| compound | symmetry | theory | remark | energy of mixing from CdLaPd2 and CdGdPd2 in the R-3m structure [meV/atom] |
|---|---|---|---|---|
| rhombohedral Cd4 Gd1 La3 Pd8 | R-3m | MACE-MPA-0 (machine-learned potential) | doubtful: the cell and its end members may not have kept one structure | 10.84 |